r2SCAN run on Rb2CeCl6 (P-3m1) finished: ε_elec from r2SCAN = 3.12
r2SCAN+rVV10 run on Pm4S3 (R-3m, #166), element: F (remark: 4f levels left out) finished: average binding energy E_b of F in the voids of the host lattice = 5.75 eV per atom, volumetric strain ΔV/V_0 due to filling with F = 2.3 %, moles of F atoms taken up per mole of host formula units = 2, decomposition energy after filling with fluorine (negative if stable) = 90 meV per atom, avg. E_bind of F inserted into the host = 5.75 eV
r2SCAN+rVV10 run on monoclinic HfO2 (P21/c) finished: E_f = -3.86 eV per atom [observed: formation enthalpy = -1113 kJ/mol (monoclinic, 298 K)]
PBE run on antifluorite diberyllium boride finished: ρ_calc = 2.01 g cm⁻³, E_coh per atom = 4.53 eV per atom, density of states at the Fermi energy = 0.25 per eV per atom [observed: density = 1.89 g/cm³ (theoretical density)]
optB86b-vdW run on LiBiPoI2 (P6_3mc, #186) finished: average volume per atom = 36.6 Å^3/atom
r2SCAN run on CaLaCd2 (Fm-3m, #225) finished: magnetic moment per atom = 0.00 Bohr magnetons per atom
r2SCAN run on chalcopyrite zinc silicon nitride finished: ρ_calc = 4.93 g cm⁻³, energy above the lowest-energy combination of other phases = 7 meV per atom, E_coh per atom = 4.89 eV per atom
r2SCAN run on Li2FeAuAs2 (P-4m2) finished: ρ_calc = 6.45 g cm⁻³, energy above the lowest-energy combination of other phases = 125 meV per atom, E_coh per atom = 3.18 eV per atom
r2SCAN run on YThFe4Ge2Si2 (P4/mmm, #123) finished: ρ_calc = 7.38 g cm⁻³, E_coh per atom = 5.08 eV per atom, density of states at the Fermi energy = 0.258 per eV per atom
r2SCAN run on Li2MgTi2O6 (C2/m) finished: E_f = -3.02 eV per atom
r2SCAN+rVV10 run on KCu3Te3 (C2/m, #12) finished: E_f = -0.37 eV per atom
r2SCAN run on Ta6Ni4C5 (P4/mmm, #123), spin polarization neglected finished: theoretical band gap = 0.00 eV
r2SCAN+rVV10 run on NaMnSb (P4/nmm) finished: ρ_calc = 4.56 g cm⁻³, energy above the lowest-energy combination of other phases = -134 meV per atom, E_coh per atom = 2.96 eV per atom [observed: density = 4.39 g/cm³ (Cu2Sb type, measured density)]
r2SCAN+U run on MnCrO2(OH)2 (Pc, #7) finished: theoretical band gap = 0.83 eV
r2SCAN run on ScRu2Si2 (Pbcm, #57) finished: bulk modulus B_0 = 197 GPa
PBEsol+DMFT at 600 K, paramagnetic run on V2SiO4 (Fd-3m, #227), double counting: following, kelvin: 600 finished: E_g (DMFT, paramagnetic) = 2.2 eV, largest persistent on-site moment along one axis in the paramagnetic DMFT solution = 2.9 μB, largest DMFT instantaneous on-site magnetic moment (z component) = 2.96 μB